Calculated properties

LaScIn6 (P4/mmm, tetragonal) (under biaxial strain of +2.4% in the (001) plane) was studied in GGA-PBEsol, where its calculated band gap equals 0.0 eV.

ordered Hf0.5Ti0.5NbO4 (Pm, monoclinic) was studied in SevenNet-0 (machine-learned potential), where its bulk modulus equals 199 GPa.